First-principles data

1. PbSn5C4Ge2 (P1, triclinic): PET-MAD-S 1.6 (machine-learned potential) transverse speed of sound in a polycrystal 2.692 km/s, elastic Debye temperature 328.3 K
2. CuZn4Si (P4/mmm, tetragonal): r²SCAN resistivity from phonons at 300 K (in the basal plane) 7.461 μΩ cm, resistivity from phonons at 300 K (along c) 8.318 μΩ cm, electron-phonon coupling constant λ 0.394, electrons' mean free path at 300 K 15.03 nm
3. rocksalt SrO (Fm-3m, cubic), uniaxial strain ∥ [110]: +1%, transverse dimensions constant: rigid-ion Morse (force field) energy relative to the unstrained cell 0.667 meV/atom, uniaxial stress, positive in tension 1.243 GPa
4. Zn2Sn4S3Se3 (P3m1, trigonal): AM05+U mean electron effective mass 0.97 electron masses
5. Cd5S4Se (R3m, rhombohedral), at a pressure of 2 GPa: PET-OMat-S (machine-learned potential) lowest optical phonon at the zone centre (negative if imaginary) 25.83 cm⁻¹
6. WMoS6 (P4cc, tetragonal): r2SCAN+D3(BJ) formation energy -0.51 eV per atom
7. half-Heusler SnPtZr: PET-OMAD-S (machine-learned potential) bulk modulus 132 GPa
8. KIBr2 (P63/mmc, hexagonal): HSE06 elastic constant C13 7.75 GPa, elastic constant C33 21.59 GPa, elastic constant C44 0.39 GPa, Poisson's ratio (Hill average) 0.426